Crystal & Space group & System & Theory & Remark & Result \\
\hline
Cu$_4$Pt(10$\bar{1}$1) slab & #166 & 6.8 Å film & revPBE & doubtful: it includes the strain energy of another functional's geometry & surface formation energy 1.71 J/m² \\
ordered Ta$_{0.5}$Nb$_{0.5}$C & #156 & Mo incorporated on the Ta sublattice, 1 in 9 & PBEsol & - & unit-cell edge length a 3.018 Å; c-axis lattice parameter 5.715 Å; average bond length at the dopant site (6 nearest neighbors) 2.225 Å; volumetric strain based on volume per atom -0.593 % \\
In$_4$SbAs$_2$P & #111 & - & PBE & doubtful & modulus of rigidity (Hill average) 22.00 GPa; Young's modulus (Voigt–Reuss–Hill average) 57.28 GPa; Poisson's ratio ν$_H$ in the Hill approximation 0.302; Vickers hardness H$_V$ from an empirical formula 3.321 GPa; longitudinal wave velocity of the polycrystalline aggregate 3.848 km s⁻¹; transverse wave speed c$_T$ in a polycrystalline solid 2.049 km s⁻¹ \\
NiCo$_4$Rh$_2$(100) slab & #44 & 3.9 Å film & PBE & - & net magnetization 1.45 μ_B/atom \\
ZnCa$_2$N$_2$ & #139 & neutral Zn vacancy, 25-atom cell, from the pure elements & PET-OMat-S (machine-learned potential) & - & formation energy E$_f$ 3.57 eV \\
boron monoarsenide & #156 & nanosheet, 1 layer & LDA & doubtful & orientationally averaged effective hole mass (harmonic average) 0.157 m0 \\
MoHf$_3$C$_4$ & #166 & neutral C vacancy (next to 6 Hf), 32-atom cell & PBEsol & - & average outward breathing displacement of the defect's nearest neighbours 0.068 Å; maximum displacement of a host atom from its unrelaxed position 0.146 Å \\
Bi$_2$Sb$_2$SeTe$_5$ & #8 & neutral antisite Bi on the Sb sublattice (next to 6 Te), 30-atom cell & HSE06@PBE & - & computed maximum gap around the Fermi energy 0.581 eV; computed gap between the highest occupied and lowest unoccupied levels 0.581 eV \\
1T-TiSSe & P3m1 & sheet, 1 layer & r2SCAN+SOC & - & electronic DOS g(E$_F$) 0.159 states/eV per atom \\
CuSi$_2$P$_3$ & #156 & As incorporated on the P sublattice (next to 4 Si), 1 in 12 & PBE & - & unit-cell edge length a 3.766 Å; c-axis lattice parameter 9.151 Å; average bond length at the dopant site (4 nearest neighbors) 2.432 Å; volumetric strain based on volume per atom 1.347 % \\
ordered Ge$_{0.5}$Si$_{0.5}$O$_2$(110) slab & #20 & 15.0 Å film & LAK & - & EA 3.70 eV \\
α-elemental tantalum(001) slab & - & 11.5 Å film & PBEsol & - & electronic density of states near the Fermi level (within about 0.2 eV) 1.048 states/eV per atom \\